TaIr2 in P-1 by PET-OMat-S (machine-learned potential) → volume 15.6 Å³ per atom